At the r2SCAN meta-GGA level, Au on Si's site next to interstitial Si in diamond cubic Si [Fd-3m] (charge -1, C3v symmetry) shows a defect bond length d_Si-Au from a single-k-point calculation in the 64-site supercell of 2.333 Å and a total spin moment m_spin of 0 μB.
At the DFT-LDA level, the antipolar Pbca phase of HfO2 with 6.25% Si substitution on the cation sublattice (epitaxial constraint: polar phase (111), biaxial strain +1%, orientation of lowest energy for this phase, 1 SQS, Hf30Si2O64) (remark: not checked against measurements) shows a ΔE relative to the polar Pca2_1 film of 21.0 meV per formula unit.